- Cd2Nd in Fd-3m, #227: DFT (PBE) (remark: 4f moments left out) magnetization M 0.00 μB per atom
- NiFeO4H2 in Fdd2, #43: r²SCAN+U (remark: the magnetic order is undecided) magnetization M 0.12 μB per atom
- AuCsI2 in I4/mcm, #140: DFT (PBE) magnetization M 0.00 μB per atom
- In3Ni5Mg2 in R-3m, #166: DFT (r2SCAN) magnetization M 0.00 μB per atom